gadolinium molybdate (Gd2Mo3O12) in #15 / r²SCAN+U+rVV10, with HSE06's ε∞ / highest vibration at Γ, with the longitudinal shift: 965 cm⁻¹ / total width of the hyperbolic ranges: 471 cm⁻¹
murdochite-type Ni6MnO8 in Fm-3m / r²SCAN+U, with HSE06's ε∞ / highest vibration at Γ, with the longitudinal shift: 651 cm⁻¹